Simulation summary

1. cubic Mg$_4$Rh$_8$AlSi$_3$ (Pm$\bar{3}$m): MS-B86bl (remark: doubtful: it includes the strain energy of another functional's geometry) energy of mixing from MgRh2Si and MgRh2Al in the Fm-3m structure -27.29 meV/atom
2. Mg2Rh4AlSi (P4/mmm): r²SCAN+D3(BJ)-ATM+SOC (remark: doubtful: it includes the strain energy of another functional's geometry) energy of mixing from MgRh2Si and MgRh2Al in the Fm-3m structure -37.55 meV/atom